DFT results

## (001)-oriented polar orthorhombic Hf0.5Zr0.5O2 (space group Pca2_1) between short-circuited oxygen-terminated RuO2(100) electrodes, 8 cation planes thick, ordered alloy, rutile RuO2 strained to fit the film, abrupt single-domain model, polarization counted from cubic fluorite, with 1/2 O removed and 1/2 N added for each outermost cation at its top interface, polarized away from the top interface
LDA on r2SCAN+rVV10 geometries results
remark: not checked against measurements; an electrode reconstructed; an energy is sensitive to spin; the reference film became distorted at an interface; includes any change in the interface's reconstruction
energy change from the stoichiometric interface (relative to O2 and N2 at 0 K, uncorrected): 2.61 eV per O replaced

## Pca2_1 Hf0.5Zr0.5O2(001) ferroelectric capacitor with Si-terminated CoSi2(001) electrodes under short-circuit boundary conditions, 8 cation planes thick, ordered alloy, fluorite-type CoSi2 strained to fit the film, abrupt single-domain model, polarization counted from cubic fluorite, with 1/2 O removed and 1/2 N added for each outermost cation at its top interface, polarized away from the top interface
RPBE on r2SCAN+rVV10 geometries results
remark: not checked against measurements; the electrode is strained by up to 5.1%; includes any change in the interface's reconstruction
energy change from the stoichiometric interface (relative to O2 and N2 at 0 K, uncorrected): 3.04 eV per O replaced

## ferroelectric Pca2_1 ZrO2(001) film sandwiched between W(110) electrodes under short-circuit conditions, film of 8 cation layers, bcc W adopting the film's in-plane lattice, abrupt interfaces, one polarization domain, polarization with cubic fluorite as the zero, top-interface outermost cations each with 1/2 O less and 1/2 N more, P oriented toward the top interface
RPBE on r2SCAN+rVV10 geometries results
remark: not checked against measurements; includes any change in the interface's reconstruction
energy change from the stoichiometric interface (relative to O2 and N2 at 0 K, uncorrected): 1.95 eV per O replaced

## Pca2_1 Hf0.5Zr0.5O2(111) ferroelectric capacitor with Ir(111) electrodes under short-circuit boundary conditions, 6 cation planes thick, ordered alloy, fcc Ir strained to fit the film, abrupt single-domain model, polarization counted from cubic fluorite, with 1/2 O removed and 1/2 F added for each outermost cation at its top interface, polarized toward the top interface
PBEsol with a finer k-mesh on r2SCAN+rVV10 geometries results
remark: not checked against measurements; includes any change in the interface's reconstruction
energy change from the stoichiometric interface (relative to O2 and F2 at 0 K, uncorrected): -0.48 eV per O replaced